{"compound": "Si(100) covered by NiSi, with Er segregation", "method": "r2SCAN with HSE06 band edges", "remark": "this method failed its lab check; 4f levels left out", "Schottky barrier to the conduction band [eV]": 0.38, "Schottky barrier to the valence band [eV]": 0.73}
{"compound": "GaP(100) covered by TaNi2Ga", "method": "DFT-r2SCAN", "specific interfacial energy [J/m²]": 1.12}
{"compound": "P-421m BaTe3(001) on I4/mmm Ba2ZnN2(001)", "method": "r2SCAN+rVV10 with HSE06 band edges", "valence band offset of BaTe3 with respect to Ba2ZnN2 [eV]": -0.84, "conduction band offset of BaTe3 with respect to Ba2ZnN2 [eV]": -0.64}
{"compound": "Mo0.5W0.5Te2 on MoTeS", "method": "HSE06 with r2SCAN's spin-orbit shift", "calculated energy gap of MoTeS [eV]": 1.490, "calculated energy gap of Mo0.5W0.5Te2 [eV]": 1.286}
{"compound": "Ti2GaN(10-10) grown on AgCoO2(10-12)", "method": "r2SCAN+rVV10", "shortest nearest-neighbor distance across the interface [Å]": 1.92, "interface dipole potential [eV]": -0.53}
{"compound": "C_Si at the WSi2(110)/Si(111) interface", "system": "0.49×10¹⁴ cm⁻²", "method": "DFT-r2SCAN", "remark": "an idealized interface; this method failed its lab check", "ΔΦBn (doped − undoped) [eV]": 0.16}
{"compound": "monolayer GaSe/ZrSiTe interface", "method": "r2SCAN+rVV10 with HSE06 band edges", "remark": "this method failed a lab check: a barrier's change between two contacts, against spectra", "Schottky barrier to the conduction band [eV]": 1.541, "Schottky barrier to the valence band [eV]": 1.446}
{"compound": "CuAu(101)/B-terminated W2B(001) stack", "method": "r2SCAN+rVV10", "ideal work of separation (W_sep) [J/m²]": 3.06, "min(W_sep, 2γ_metal) [J/m²]": 2.81, "contact angle θ [degrees]": 0, "equilibrium interface separation deq [Å]": 1.63}
{"compound": "Im-3m Ta(110) on P-3m1 Ge2Sb2Te5(0001)", "method": "r2SCAN+rVV10 with HSE06 band edges", "remark": "this method failed a lab check: a barrier's change between two metals on one substrate", "Schottky barrier to the conduction band [eV]": 0.11, "Schottky barrier to the valence band [eV]": 0.22}
{"compound": "cubic C(100) grown on MoN(10-10)", "method": "r2SCAN+rVV10", "remark": "this method missed its lab check", "bulk static dielectric constant of the film material along the film normal": 5.79, "bulk electronic dielectric constant of the film material normal to the interface": 5.79}
{"compound": "HgCdTe2(112) [zincblende (110)] grown on RbSmSe2(10-14)", "method": "r2SCAN+rVV10", "separation work [J/m²]": 0.39, "shortest nearest-neighbor distance across the interface [Å]": 2.69, "interface dipole potential [eV]": 0.84}
{"compound": "Hg0.375Cd0.0625Mg0.5625S/Hg0.0625Cd0.9375S0.75Se0.25 on InP(001)", "method": "HSE06 + SOC", "conduction band offset of Hg0.0625Cd0.9375S0.75Se0.25 with respect to Hg0.375Cd0.0625Mg0.5625S [eV]": -0.252, "valence band offset of Hg0.375Cd0.0625Mg0.5625S with respect to Hg0.0625Cd0.9375S0.75Se0.25 [eV]": -0.249, "calculated energy gap of Hg0.375Cd0.0625Mg0.5625S [eV]": 2.219, "calculated energy gap of Hg0.0625Cd0.9375S0.75Se0.25 [eV]": 1.718}
{"compound": "Cu3Ge(001) grown on MgGeO3(110)", "method": "r2SCAN+rVV10", "remark": "this method failed a lab check: work of separation", "separation work [J/m²]": 0.84}
{"compound": "P-4m2 InGaP2(100) [zincblende (110)] on P-4m2 AlGaAs2(112) [zincblende (110)], fit 4", "method": "r2SCAN+rVV10 with HSE06 band edges", "remark": "not checked against measurements", "valence band offset of InGaP2 with respect to AlGaAs2 [eV]": -0.12, "conduction band offset of InGaP2 with respect to AlGaAs2 [eV]": -0.09}
{"compound": "W3Ta in contact with amorphous HfSiO4", "method": "DFT-r2SCAN", "remark": "a learned potential made the glass; this method failed a lab check: effective work function on HfO₂", "effective work function (EWF) [eV]": 4.176}
{"compound": "Bi(01-12) grown on BaAgSb(10-10)", "method": "r2SCAN+rVV10", "remark": "this method failed a lab check: work of separation", "separation work [J/m²]": 0.55}
{"compound": "crystalline Ir3Be in contact with amorphous ZrO2", "method": "DFT-r2SCAN", "remark": "a learned potential made the glass; this method failed its lab check", "effective work function (EWF) [eV]": 4.543}
{"compound": "FeCo(110)/InPO4(112) Schottky contact", "method": "r2SCAN+rVV10 with HSE06 band edges", "remark": "this method failed a lab check: a barrier's change between two metals on one substrate", "Schottky barrier to the conduction band [eV]": 1.29, "Schottky barrier to the valence band [eV]": 3.24}
{"compound": "monolayer InSe/Au(110) interface", "method": "r2SCAN+rVV10", "work of separation without relaxation [J/m²]": 0.660, "interfacial separation d_int [Å]": 2.473, "work function Φ of the contact [eV]": 5.004, "change in vacuum level upon adsorption of the 2D material [eV]": -0.587}
{"compound": "P4/mmm NbRu(111) on P-421m BaTe3(100)", "method": "r2SCAN+rVV10", "shortest nearest-neighbor distance across the interface [Å]": 2.85, "interface dipole potential [eV]": -0.96}
{"compound": "AgNbO3/Bi0.5La0.5ScO3 heterojunction grown on AgNbO3(001)", "method": "a dielectric-dependent hybrid + SOC", "remark": "this method failed a lab check: barrier for electrons", "conduction band offset of Bi0.5La0.5ScO3 with respect to AgNbO3 [eV]": 1.621}
{"compound": "Ge(110)/Ga2AsP(100) [zincblende (110)], fit 3", "method": "DFT-HSE06", "remark": "this method missed its lab check", "valence band offset of Ge with respect to Ga2AsP [eV]": 0.77, "conduction band offset of Ge with respect to Ga2AsP [eV]": -0.28}
{"compound": "CuZn(110)/baddeleyite-structured ZrO2(001) stack", "method": "r2SCAN+rVV10", "equilibrium interface separation deq [Å]": 1.84}
{"compound": "Sn(110) grown on Ag2SiO3(011)", "method": "r2SCAN+rVV10", "remark": "this method failed a lab check: work of separation", "separation work [J/m²]": 1.68}
{"compound": "CoAl on GaN(000-1)", "method": "r2SCAN with HSE06 band edges", "remark": "this method failed its lab check", "Schottky barrier to the conduction band [eV]": 0.23, "Schottky barrier to the valence band [eV]": 2.92}
{"compound": "PtSeS bilayer", "method": "r2SCAN+rVV10", "normal interface stiffness (Knn) [GPa/nm]": 41.3, "ks [GPa/nm]": 38.2, "interlayer distance between facing atomic planes [Å]": 2.761}
{"compound": "InGaP2(110) covered by NbSi2", "method": "r2SCAN with HSE06 band edges", "remark": "this method failed a lab check: a barrier's change between two contacts on one III–V crystal; this method failed a lab check: a barrier's change between two nitrides or other such compounds on Si or Ge", "Schottky barrier to the conduction band [eV]": 0.85, "Schottky barrier to the valence band [eV]": 0.88}
{"compound": "amorphous Be0.9Ti0.1O0.94N0.1/GaN stack", "method": "DFT-r2SCAN", "remark": "a learned potential made the glass", "insulator density [g/cm^3]": 2.562, "ε∞ of the gate dielectric": 3.159}
{"compound": "Ga0.5Al0.5P/GaP heterojunction grown on GaP(001)", "method": "HSE06 + SOC", "conduction band offset of GaP with respect to Ga0.5Al0.5P [eV]": 0.299, "valence band offset of Ga0.5Al0.5P with respect to GaP [eV]": -0.294, "calculated energy gap of Ga0.5Al0.5P [eV]": 2.213, "calculated energy gap of GaP [eV]": 2.218}
{"compound": "Sb(0001)/SnO2(101) stack", "method": "r2SCAN+rVV10", "equilibrium interface separation deq [Å]": 2.19}
{"compound": "Si(100) covered by NbN", "method": "r2SCAN with HSE06 band edges", "remark": "this method failed its lab check", "Schottky barrier to the conduction band [eV]": 0.80, "Schottky barrier to the valence band [eV]": 0.32}
{"compound": "P-4m2 CdZnTe2(112) [zincblende (110)] on I-42d ZnSnSb2(110), fit 2", "method": "r2SCAN+rVV10", "remark": "not checked against measurements", "valence band offset of CdZnTe2 with respect to ZnSnSb2 [eV]": -0.67, "conduction band offset of CdZnTe2 with respect to ZnSnSb2 [eV]": 0.39}